Calculated properties

Calculations on AgC2N3 [Pnma] (-1% uniaxial strain along [001]) with GGA-PBEsol yield a frequency of the lowest Γ-point optical mode (negative values denote imaginary frequencies) of -34.16 cm⁻¹, a one-third of the trace of the high-frequency dielectric tensor of 3.681 and a polarization-averaged long-wavelength refractive index of 1.919. With r²SCAN, we obtain for C11b Cr2Al [I4/mmm] (+0.8% biaxial strain in the (110) plane) a frequency of the lowest Γ-point optical mode (negative values denote imaginary frequencies) of 225.3 cm⁻¹. Calculations on CuIn [P6$_{3}$/mmc] (-1.5% uniaxial strain along [1-100]) with HSE (remark: doubtful: the k-mesh, or the interpolation on it, may be too coarse) yield a frequency of the lowest Γ-point optical mode (negative values denote imaginary frequencies) of 98.98 cm⁻¹. Calculations on Li$_{2}$LaGaO$_{4}$ [I-42m] (on the lattice of Li2LaAlO4) with GGA-PBEsol yield a frequency of the lowest Γ-point optical mode (negative values denote imaginary frequencies) of 172.2 cm⁻¹, a one-third of the trace of the high-frequency dielectric tensor of 4.112, a polarization-averaged long-wavelength refractive index of 2.028 and a refractive index difference n$_{e}$ − n$_{o}$ of 0.022.